With rev-vdW-DF2, we obtain for CCHCHCCHCHCHCO* → CHCHCHCCHCHC* + CO* on Rh(211) (remark: this method missed its lab check) an activation barrier from the adsorbed reactant of 0.33 eV.

Calculations on the decomposition of adsorbed CH3O to adsorbed CH3 and adsorbed O on the nitrogen-terminated (10-11) face of ε-TaN with rev-vdW-DF2 (remark: this method missed its lab check) yield an activation barrier from the adsorbed reactant of 1.27 eV.